BaCaPb<sub>2</sub>Sn<sub>2</sub> in R-3m / r2SCAN with spin-orbit coupling / separation of the Weyl points nearest the Fermi level by r2SCAN: 0.00 Å⁻¹